With DFT (r2SCAN), we obtain for B trapped at a vacancy of N in V2N (P-31m) (the lowest of the inequivalent N sites, B next to 6 V, including the vacancy's formation, B taken from B2H6 with release of H2, removed N referred to the pure element) (remark: not checked against measurements) a solution energy without ZPE correction of 2.30 eV and a heat of solution with zero-point correction of 1.99 eV.

Calculations on an Os-on-Al substitution (Os_Al) in AlMo3 (Pm-3n) with PBEsol on r²SCAN geometries (remark: not checked against measurements) yield a heat of solution of osmium (references: bulk Os and bulk Al) of 1.56 eV.